PBEsol predicts that Mn replacing Sc at the coincidence heterointerface of Al3Sc(111) and the N-terminated (111) face of TiN (areal solute density 1/0.87 nm⁻², commensurate 1:4 surface cells, θ = 0°, ε(TiN) = -3.4%, -3.4%) (remark: not checked against measurements; an idealized interface, with no sites tried inside the TiN) has an energy change on moving the solute from a substitutional site in bulk Al3Sc to the most stable segregation site of -0.25 eV.